DFT results

We ran r²SCAN on wurtzite MgO [P63mc] and found that its O quadrupolar coupling constant CQ (absolute value) is 0.121 MHz and its highest ν_NQR(O) is 0.036 MHz.

We ran r2SCAN+U+rVV10 on RbLiMn2Cl6 [C2/c] and found that its Li quadrupolar coupling constant CQ (absolute value) is 0.047 MHz, its highest ν_NQR(Li) is 0.027 MHz, its electric field gradient Vzz at Mn is 2.71 ×10²¹ V/m², its electric field gradient asymmetry η at the manganese nucleus is 0.87, its Mn quadrupolar coupling constant CQ (absolute value) is 21.6 MHz and its highest ν_NQR(Mn) is 5.84 MHz.

We ran r2SCAN+rVV10 on ZrSe2IBr [P-1] and found that its I quadrupolar coupling constant CQ (absolute value) is 473 MHz, its highest ν_NQR(I) is 133 MHz, its electric field gradient Vzz at Br is 15.5 ×10²¹ V/m², its electric field gradient asymmetry η at the bromine nucleus is 0.92, its Br quadrupolar coupling constant CQ (absolute value) is 115 MHz and its highest ν_NQR(Br) is 65.3 MHz.

When intermetallic SrPd2Al10 [Cmcm] is calculated with r²SCAN, the Pd quadrupolar coupling constant CQ (absolute value) is 25.1 MHz and the highest ν_NQR(Pd) is 6.81 MHz.

When zirconium gallium nitride (Zr2GaN) [P63/mmc] is calculated with r²SCAN, the Ga quadrupolar coupling constant CQ (absolute value) is 66.2 MHz, the highest ν_NQR(Ga) is 33.1 MHz, the electric field gradient Vzz at N is -0.16 ×10²¹ V/m², the electric field gradient asymmetry η at the nitrogen nucleus is 0.00, the N quadrupolar coupling constant CQ (absolute value) is 0.077 MHz and the highest ν_NQR(N) is 0.058 MHz.

We ran r²SCAN on CoPaGeH [P-6m2] and found that its Ge quadrupolar coupling constant CQ (absolute value) is 12.0 MHz, its highest ν_NQR(Ge) is 1.99 MHz, its electric field gradient Vzz at H is 0.16 ×10²¹ V/m², its electric field gradient asymmetry η at the hydrogen nucleus is 0.05, its H quadrupolar coupling constant CQ (absolute value) is 0.011 MHz and its highest ν_NQR(H) is 0.009 MHz.

When intermetallic Co2Ni8Pd [C2/m] is calculated with r²SCAN, the Pd quadrupolar coupling constant CQ (absolute value) is 4.72 MHz and the highest ν_NQR(Pd) is 1.42 MHz.

We ran r²SCAN on intermetallic Mg2CuIn [I4/mmm] and found that its Cu quadrupolar coupling constant CQ (absolute value) is 4.99 MHz, its highest ν_NQR(Cu) is 2.49 MHz, its electric field gradient Vzz at In is -2.01 ×10²¹ V/m², its electric field gradient asymmetry η at the indium nucleus is 0.00, its In quadrupolar coupling constant CQ (absolute value) is 37.5 MHz and its highest ν_NQR(In) is 6.25 MHz.

When strontium copper selenide (SrCu3Se3) [R-3] is calculated with r²SCAN, the Cu quadrupolar coupling constant CQ (absolute value) is 3.95 MHz, the highest ν_NQR(Cu) is 2.20 MHz, the electric field gradient Vzz at Se is -3.85 ×10²¹ V/m² and the electric field gradient asymmetry η at the selenium nucleus is 0.42.

We ran r2SCAN+rVV10 on BaLaO2I [P21/m] and found that its La quadrupolar coupling constant CQ (absolute value) is 76.0 MHz, its highest ν_NQR(La) is 16.3 MHz, its electric field gradient Vzz at I is 3.93 ×10²¹ V/m², its electric field gradient asymmetry η at the iodine nucleus is 0.94, its I quadrupolar coupling constant CQ (absolute value) is 65.4 MHz and its highest ν_NQR(I) is 17.5 MHz.

When LiTl3Th2Te6 [C2/m] is calculated with r2SCAN+rVV10, the Th quadrupolar coupling constant CQ (absolute value) is 90.0 MHz and the highest ν_NQR(Th) is 26.8 MHz.

We ran r²SCAN on SrZn3C4O12 [R32] and found that its Zn quadrupolar coupling constant CQ (absolute value) is 2.90 MHz and its highest ν_NQR(Zn) is 0.829 MHz.

We ran r²SCAN on HfCrSi [Pnma] and found that its Cr quadrupolar coupling constant CQ (absolute value) is 4.84 MHz, its highest ν_NQR(Cr) is 2.59 MHz, its electric field gradient Vzz at Si is 0.39 ×10²¹ V/m² and its electric field gradient asymmetry η at the silicon nucleus is 0.58.

When indium gallium aluminum telluride (In2GaAlTe4) [C2] is calculated with r2SCAN+rVV10, the Al quadrupolar coupling constant CQ (absolute value) is 2.87 MHz and the highest ν_NQR(Al) is 0.803 MHz.

When intermetallic HfRu4Sn3 [I4/mmm] is calculated with r²SCAN, the Ru quadrupolar coupling constant CQ (absolute value) is 7.59 MHz and the highest ν_NQR(Ru) is 2.17 MHz.

When lithium magnesium germanide (LiMgGe) [Pmmn] is calculated with r²SCAN, the Mg quadrupolar coupling constant CQ (absolute value) is 1.71 MHz, the highest ν_NQR(Mg) is 0.472 MHz, the electric field gradient Vzz at Ge is 16.5 ×10²¹ V/m², the electric field gradient asymmetry η at the germanium nucleus is 0.47, the Ge quadrupolar coupling constant CQ (absolute value) is 78.1 MHz and the highest ν_NQR(Ge) is 12.8 MHz.

When calcium zinc ruthenium oxide (Ca2ZnRuO6) [C2/m] is calculated with r²SCAN, the Zn quadrupolar coupling constant CQ (absolute value) is 2.76 MHz, the highest ν_NQR(Zn) is 0.778 MHz, the electric field gradient Vzz at Ru is -3.03 ×10²¹ V/m², the electric field gradient asymmetry η at the ruthenium nucleus is 0.29, the Ru quadrupolar coupling constant CQ (absolute value) is 33.7 MHz and the highest ν_NQR(Ru) is 9.96 MHz.

We ran r²SCAN on Ca2Zn3InGa4 [P-4m2] and found that its In quadrupolar coupling constant CQ (absolute value) is 107 MHz and its highest ν_NQR(In) is 17.9 MHz.

When HfNi6Ga [P4/mmm] is calculated with r²SCAN, the Ga quadrupolar coupling constant CQ (absolute value) is 0.846 MHz and the highest ν_NQR(Ga) is 0.423 MHz.

When strontium gallium osmium oxide (SrGaOsO6) [P312] is calculated with r²SCAN, the Ga quadrupolar coupling constant CQ (absolute value) is 2.81 MHz, the highest ν_NQR(Ga) is 1.48 MHz, the electric field gradient Vzz at O is 5.33 ×10²¹ V/m², the electric field gradient asymmetry η at the oxygen nucleus is 0.60, the O quadrupolar coupling constant CQ (absolute value) is 3.30 MHz and the highest ν_NQR(O) is 0.932 MHz.

When intermetallic TiPd14Cu [P4/mmm] is calculated with r²SCAN, the Cu quadrupolar coupling constant CQ (absolute value) is 5.29 MHz and the highest ν_NQR(Cu) is 2.65 MHz.

When rubidium lithium zirconium telluride (RbLiZrTe3) [P21/m] is calculated with r2SCAN+rVV10, the Li quadrupolar coupling constant CQ (absolute value) is 0.017 MHz, the highest ν_NQR(Li) is 0.009 MHz, the electric field gradient Vzz at Zr is -3.47 ×10²¹ V/m², the electric field gradient asymmetry η at the zirconium nucleus is 0.08, the Zr quadrupolar coupling constant CQ (absolute value) is 14.8 MHz and the highest ν_NQR(Zr) is 4.42 MHz.

We ran r²SCAN on CaLaGaO4 [Pnma] and found that its La quadrupolar coupling constant CQ (absolute value) is 64.7 MHz, its highest ν_NQR(La) is 13.8 MHz, its electric field gradient Vzz at Ga is -5.99 ×10²¹ V/m², its electric field gradient asymmetry η at the gallium nucleus is 0.12, its Ga quadrupolar coupling constant CQ (absolute value) is 24.8 MHz and its highest ν_NQR(Ga) is 12.4 MHz.

We ran r2SCAN+rVV10 on rubidium indium iodide (RbInI2) [R-3m] and found that its In quadrupolar coupling constant CQ (absolute value) is 8.37 MHz, its highest ν_NQR(In) is 1.40 MHz, its electric field gradient Vzz at I is 0.34 ×10²¹ V/m², its electric field gradient asymmetry η at the iodine nucleus is 0.00, its I quadrupolar coupling constant CQ (absolute value) is 5.66 MHz and its highest ν_NQR(I) is 1.70 MHz.

When VInI2F [P4/mmm] is calculated with r2SCAN+U+rVV10, the V quadrupolar coupling constant CQ (absolute value) is 10.0 MHz, the highest ν_NQR(V) is 2.15 MHz, the electric field gradient Vzz at I is -20.1 ×10²¹ V/m², the electric field gradient asymmetry η at the iodine nucleus is 0.96, the I quadrupolar coupling constant CQ (absolute value) is 334 MHz and the highest ν_NQR(I) is 88.9 MHz.

We ran r2SCAN+U on cesium actinium plutonium oxide (Cs2AcPuO6) [Fm-3m] and found that its O quadrupolar coupling constant CQ (absolute value) is 3.24 MHz and its highest ν_NQR(O) is 0.971 MHz.

We ran r²SCAN on intermetallic PdCuZn [P21/m] and found that its Cu quadrupolar coupling constant CQ (absolute value) is 5.82 MHz, its highest ν_NQR(Cu) is 3.00 MHz, its electric field gradient Vzz at Zn is -0.67 ×10²¹ V/m², its electric field gradient asymmetry η at the zinc nucleus is 1, its Zn quadrupolar coupling constant CQ (absolute value) is 1.98 MHz and its highest ν_NQR(Zn) is 0.525 MHz.

We ran r2SCAN+rVV10 on C7H19Cl2N3OPtS [Cc] and found that its S quadrupolar coupling constant CQ (absolute value) is 14.6 MHz and its highest ν_NQR(S) is 7.64 MHz.

When calcium ruthenium oxide (CaRuO4) [P-1] is calculated with r²SCAN, the Ru quadrupolar coupling constant CQ (absolute value) is 110 MHz and the highest ν_NQR(Ru) is 29.8 MHz.

We ran r2SCAN+rVV10 on Cs2CaI3Br [Immm] and found that its Ca quadrupolar coupling constant CQ (absolute value) is 0.798 MHz, its highest ν_NQR(Ca) is 0.169 MHz, its electric field gradient Vzz at Br is 7.88 ×10²¹ V/m², its electric field gradient asymmetry η at the bromine nucleus is 0.36, its Br quadrupolar coupling constant CQ (absolute value) is 58.8 MHz and its highest ν_NQR(Br) is 30.0 MHz.

When intermetallic Sc2Pt9Bi [P4/mmm] is calculated with r²SCAN, the Bi quadrupolar coupling constant CQ (absolute value) is 140 MHz and the highest ν_NQR(Bi) is 23.4 MHz.

When ScGeTe4 [Cmc21] is calculated with r2SCAN+rVV10, the Ge quadrupolar coupling constant CQ (absolute value) is 26.8 MHz and the highest ν_NQR(Ge) is 4.46 MHz.